Hf4N3 [R3m] by TPSS (remark: doubtful: the average over energy may be far from the value at the Fermi level itself, and can even change the other way) -> density of states within about 0.4 eV of the Fermi level 0.419 states/eV per atom
HfZrC₂ [#166], (10-10)-oriented surface, slab thickness = 5.7 Å by DFT (r2SCAN) -> surface energy 3.96 J/m2
V6FeNi [Pm-3], Ga substituting for Fe, 1 in 4 by revTPSS -> density of states within about 0.4 eV of the Fermi level 1.105 states/eV per atom
chalcopyrite SnMgAs₂, (110)-oriented surface, slab thickness = 4.3 Å by PBEsol+D3(BJ) -> ionization energy 5.41 eV
W₄Se₇Te [#8], neutral point defect V_W (site 4 of 4), 24-atom cell, chemical potentials of the pure elements by vdW-DF-cx (remark: doubtful: it includes the strain energy of another functional's geometry) -> defect formation energy 3.49 eV
zinc-blende BiIn, (110)-oriented surface, slab thickness = 4.8 Å by DFT (PBE) -> ionization energy 4.36 eV
CdI2-type MgI₂, freestanding sheet, 3-layer stack by r²SCAN+D3(BJ) -> electron affinity 2.47 eV
Ni, (111)-oriented surface, slab thickness = 8.0 Å by AM05 -> work function 4.90 eV; vs experiment: work function = 5.24 eV (single crystal, (111) face, recommended from several methods)
L11 NiCu [R-3m], (10-10) surface, 4.3 Å film by DFT (PBEsol) -> work function 4.94 eV
AuYGe [#186], (11-20)-oriented surface, slab thickness = 8.8 Å by r²SCAN+rVV10 (remark: doubtful: it includes the strain energy of another functional's geometry) -> surface energy 1.62 J/m2
LaIrGe3 [I4mm], (100) surface, 6.6 Å film by DFT (PBEsol) (remark: doubtful) -> density of states within about 0.2 eV of the Fermi level 0.348 states/eV per atom
PtPdSi2 [Pmn21] by DFT (r2SCAN) -> density of states within about 0.2 eV of the Fermi level 0.252 states/eV per atom
SiO₂, (0001)-oriented slab, thickness ~7 Å, Se replacing the outermost O atoms by HSE06@PBE -> electron affinity 3.63 eV
NiPdSi₂ [#11], (001)-oriented surface, slab thickness = 5.8 Å by DFT (r2SCAN) (remark: doubtful: it includes the strain energy of another functional's geometry) -> surface energy 1.79 J/m2
NbTaC [#156], (11-20)-oriented surface, slab thickness = 4.7 Å by rev-vdW-DF2 -> work function 3.77 eV
NbTaLi₂O₆ [#148], (11-20)-oriented surface, slab thickness = 7.8 Å by DFT (PBE) -> calculated smallest direct gap 2.733 eV